Computed values

Task: estimate the rev-vdW-DF2 result for platinum(IV) sulfide (R-3m) (-1.2% biaxial strain in the (0001) plane).
Answer: unit-cell edge length a 3.526 Å, cell length c 31.66 Å, mass density 7.575 g cm⁻³, average distance from each atom to its closest neighbor 2.391 Å, minimum first-shell distance around Pt 2.388 Å and largest Pt–ligand distance in the first coordination shell 2.398 Å
When unstrained PtS2 (hexagonal, P-3m1) is measured, the density is 7.66 g/cm³ (powder).

Q: What does PBEsol give for SrPd2In (P63/mmc) (+1% uniaxial strain along [11-20], other dimensions held) (remark: without LO-TO splitting)?
A: The ω_max(Γ) is 187 cm^-1.

Q: What does LDA give for HfRhCo4 (F-43m)?
A: The magnetization M is 0.97 μB/atom.

Q: What does r2SCAN give for Ta2Mo (P4/mmm)?
A: The computed band-gap energy is 0.00 eV.

Task: estimate the r2SCAN result for bismuth oxysulphide (Pnnm) (at 4 GPa).
Answer: average electronic part of the relative permittivity 9.720 and n_∞ (orientational average) 3.118

Q: What does PET-OMat-S (machine-learned potential) give for Cu6BSn2 (Fm-3m)?
A: The volume per atom is 14.0 Å^3/atom.

Q: What does r2SCAN give for LuAlTa2O8 (Imm2)?
A: The average electron effective mass is 0.95 m₀.

Task: estimate the HISS result for MgZn3S2Te2 (C2) (+1.6% uniaxial strain along [100]) (remark: without LO-TO splitting).
Answer: ω_max(Γ) 351 cm^-1

Q: What does r2SCAN+rVV10 give for CoAl4 (R-3m)?
A: The magnetization M is 0.18 μB/atom.

Q: What does PBEsol give for MgAu2SiTe4 (I-42m)?
A: The VRH shear modulus G is 14.64 GPa, the Young's modulus (Voigt–Reuss–Hill average) is 40.15 GPa, the stiffness matrix element C11 is 64.89 GPa, the stiffness matrix element C12 is 49.84 GPa, the stiffness matrix element C13 is 44.85 GPa and the stiffness matrix element C33 is 59.97 GPa.

Q: What does MS1 give for InB3N4 (Cm) (remark: doubtful)?
A: The m_h* (harmonic average over directions) is 0.702 m₀.

Q: What does r2SCAN+SOC give for KRbLiVTe4 (I-4)?
A: The volume per atom is 38.0 Å^3/atom.

Task: estimate the rVV10 result for Hf2ZrTi3Nb3Ga3 (Cmm2) (remark: doubtful: it includes the strain energy of another functional's geometry).
Answer: formation energy -0.22 eV per atom

Q: What does r2SCAN give for RhZn (Pm-3m)?
A: The intrinsic resistivity at 300 K is 4.6 μΩ cm.

Task: estimate the r2SCAN result for zirconium(IV) selenide (C2/m).
Answer: mass density 5.265 g cm⁻³, average distance from each atom to its closest neighbor 2.660 Å, unit-cell edge length a 19.87 Å, lattice parameter b 3.830 Å, cell length c 6.197 Å and conventional unit-cell parameter β 90.88 degrees
In experiments on ZrSe2 (hexagonal, P-3m1), the density is 5.48 g/cm³.

Task: estimate the HSE06 result for Zr3Ti5N4 (Imm2).
Answer: computed band-gap energy 0.00 eV

Task: estimate the PBEsol result for RbMgAs3O6 (R3).
Answer: frequency of the lowest Γ-point optical mode (negative values denote imaginary frequencies) 58.01 cm^-1, average electronic part of the relative permittivity 3.196, n_∞ (orientational average) 1.788 and extraordinary minus ordinary refractive index 0.124

Q: What does LDA give for GaPOSe3 (P1)?
A: The volume per atom is 22.3 Å^3/atom.

Task: estimate the r2SCAN result for BaMg2O3 (Immm) (+1.6% biaxial strain in the (100) plane).
Answer: strain energy 3.397 meV/atom and average in-plane stress (σ_xx + σ_yy)/2 (tensile > 0) 2.800 GPa

Q: What does LDA give for Zr4NiCu (P4/mmm)?
A: The near-Fermi-level density of states (DOS, window half-width ≈ 0.2 eV) is 0.656 states/eV per atom.

Q: What does PBEsol give for TlScCdF6 (P312)?
A: The frequency of the lowest Γ-point optical mode (negative values denote imaginary frequencies) is 50.01 cm^-1, the average electronic part of the relative permittivity is 2.506, the n_∞ (orientational average) is 1.583 and the extraordinary minus ordinary refractive index is -0.036.

Q: What does PBEsol give for Ca2ClFAt2 (P-4m2) (remark: doubtful: it includes the strain energy of another functional's geometry)?
A: The ΔH_mix relative to CaFAt (P4/nmm) and CaClAt (P4/nmm) is 98.84 meV/atom.

Q: What does rVV10 give for disilicon tritelluride (P-31m)?
A: The formation energy is 0.05 eV per atom.
As measured, Si2Te3 (P-31c) has a formation enthalpy of -18.3 kcal/mol (mass spectrometry of vapour).

Q: What does HSE06 give for Heusler MnIr2Al (Fm-3m) (remark: without LO-TO splitting)?
A: The ω_max(Γ) is 313 cm^-1.

Task: estimate the TASK result for cobalt(II) metasilicate (Pmma).
Answer: magnetization M 0.60 μB/atom

Task: estimate the rev-vdW-DF2 result for ZrTiPd (P4/nmm) (+0.8% biaxial strain in the (001) plane).
Answer: volume per atom 17.9 Å^3/atom

Task: estimate the r2SCAN result for Ca3SbCl3 (Pm-3m).
Answer: average electron effective mass 0.46 m₀

Task: estimate the optB88-vdW result for Ge5Si2C (Cmm2).
Answer: volume per atom 19.8 Å^3/atom

Task: estimate the vdW-DF-cx result for CoPt2Ni (P-1).
Answer: magnetization M 0.77 μB/atom

Task: estimate the HSE06 result for CaMgAsN3 (P2_1) (remark: doubtful: it includes the strain energy of another functional's geometry).
Answer: ΔH_mix relative to Mg2AsN3 (Cmc21) and Ca2AsN3 (Cmc21) 0.151 meV/atom

Q: What does vdW-DF3-opt1 give for InY2Ag (P4/mmm)?
A: The frequency of the lowest Γ-point optical mode (negative values denote imaginary frequencies) is 82.05 cm^-1.

Task: estimate the r2SCAN result for CdZnHg2Se3Te (Cm).
Answer: mean interatomic distance between zinc and its 4 nearest neighbouring atoms 2.553 Å and mean interatomic distance between mercury and its 4 nearest neighbouring atoms 2.705 Å